DFT results

* TiGe3O8 (P2/m), neutral O interstitial, 48-atom cell, from the pure elements: r2SCAN meta-GGA defect formation enthalpy ΔH_f 2.8 eV
* CdHg3Se3Te (R3m), neutral Te-on-Cd antisite, 32-atom cell, from the pure elements: AM05 (remark: doubtful: it includes the strain energy of another functional's geometry) defect formation enthalpy ΔH_f 2.3 eV
* hexagonal Ga₄Mg₆Ba (P-6m2), neutral missing Mg atom (12-fold site), 33-site supercell, all Δμ = 0 relative to the elemental phases: MACE-MPA-0 (machine-learned potential) defect formation enthalpy ΔH_f 0.6 eV
* monoclinic Al₃AuLa₃ (C2/m), neutral missing La atom (next to 6 Al, 2 Au and 3 La), 42-site supercell, all Δμ = 0 relative to the elemental phases: DFT (PBEsol) defect formation enthalpy ΔH_f 2.1 eV
* trigonal Zn₅MgS₃Te₃ (P3m1), neutral missing Zn atom (site 2 of 5), 36-site supercell, all Δμ = 0 relative to the elemental phases: DFT (PBEsol) defect formation enthalpy ΔH_f 1.8 eV
* trigonal ZrHf₄S₉Se (P3m1), neutral missing Hf atom (site 2 of 4), 60-site supercell, all Δμ = 0 relative to the elemental phases: rev-vdW-DF2 (remark: doubtful: it includes the strain energy of another functional's geometry) defect formation enthalpy ΔH_f 6.2 eV
* orthorhombic HfZnMgO₄ (Imma), neutral Zn-on-Mg antisite defect, 28-site supercell, all Δμ = 0 relative to the elemental phases: r²SCAN+D3(BJ) defect formation enthalpy ΔH_f 3.0 eV
* orthorhombic IrTiSi (Pnma), neutral Ti-on-Ir antisite defect, 24-site supercell, all Δμ = 0 relative to the elemental phases: HSE06 hybrid DFT (remark: doubtful: it includes the strain energy of another functional's geometry) defect formation enthalpy ΔH_f 1.5 eV
* tetragonal SnGa₃Pt₄Sr₂ (P-4m2), neutral missing Pt atom (site 1 of 3), 30-site supercell, all Δμ = 0 relative to the elemental phases: MACE-MPA-0 (machine-learned potential) defect formation enthalpy ΔH_f 1.3 eV
* tetragonal Ag₄Ba₂SbAs₃ (P-4m2), neutral missing Ag atom (site 3 of 3), 30-site supercell, all Δμ = 0 relative to the elemental phases: r²SCAN+D3(BJ)-ATM (remark: doubtful: it includes the strain energy of another functional's geometry) defect formation enthalpy ΔH_f 0.4 eV
* tetragonal Ni₄TaP₂ (P4₂/mnm), neutral missing Ni atom, 28-site supercell, all Δμ = 0 relative to the elemental phases: HSE06 hybrid DFT (remark: doubtful: it includes the strain energy of another functional's geometry) defect formation enthalpy ΔH_f 0.9 eV
* orthorhombic AlIn₂P₃ (C222), neutral native Al interstitial, 24-site supercell, all Δμ = 0 relative to the elemental phases: SevenNet-l3i5 (machine-learned potential) defect formation enthalpy ΔH_f 2.1 eV
* rhombohedral Zn₅HgSe₆ (R3), neutral Hg-on-Se antisite defect (site 3 of 4), 24-site supercell, all Δμ = 0 relative to the elemental phases: PET-OMat-S (machine-learned potential) defect formation enthalpy ΔH_f 3.3 eV
* orthorhombic Al₄CuRuW₂ (Pmm2), neutral Cu-on-W antisite defect (14-fold site), 32-site supercell, all Δμ = 0 relative to the elemental phases: PET-OMat-S (machine-learned potential) defect formation enthalpy ΔH_f -0.2 eV
* triclinic Al₂GaIn₄As₇ (P1), neutral missing As atom (site 3 of 7), 28-site supercell, all Δμ = 0 relative to the elemental phases: SevenNet-l3i5 (machine-learned potential) defect formation enthalpy ΔH_f 3.0 eV
* Ti4TaNb3C8 (C2/m), neutral Nb-on-Ti antisite (site 2 of 2), 48-atom cell, from the pure elements: BEEF-vdW (remark: doubtful: it includes the strain energy of another functional's geometry) defect formation enthalpy ΔH_f 0.7 eV